Simulation summary

formula  system  method  remark  energy of adsorption, negative when adsorption is favorable [eV]
HfCl4 adsorbed on the α-cristobalite SiO2 (101) surface (4.9 single silanols nm⁻²)  molecular adsorption, coverage 0.61 nm⁻²  RPA@PBEsol//r²SCAN+rVV10  not checked against measurements  -0.96
Hf(NEtMe)4 adsorbed on Si(100)-(2×1), with one H on each dimer atom  molecular adsorption, coverage 0.42 nm⁻²  RPBE-D3//r²SCAN+rVV10  not checked against measurements  -0.64
AlMe2Cl adsorbed on hydroxylated monoclinic HfO2(001), with 7.6 bridging OH per nm²  molecular adsorption, coverage 0.95 nm⁻²  rev-vdW-DF2//r²SCAN+rVV10  not checked against measurements; counts from the monomer, though the vapour can be largely dimers  -1.92